[r2SCAN+U] ilmenite-type MnNiO₃: α_V/3 (r2SCAN+U, full QHA, 300 K) = 7.1 ×10⁻⁶ K⁻¹, absolute ratio of negative- to positive-Grüneisen mode contributions to thermal expansion at 300 K, calculated with r²SCAN+U = 0.00 %